Computed values

Ag1 Al1 Zr2 (space group P4/mmm), neutral Zr_Ag, 32-atom cell by DFT-PBEsol => density of states within about 0.4 eV of the Fermi level 0.781 states/eV per atom
Cu1 Ir1 Pd1 Ti1(1 1 0) (space group F4̄3m), 4.3 Å film by rev-vdW-DF2 (remark: doubtful: it includes the strain energy of another functional's geometry) => surface energy 2.08 J/m²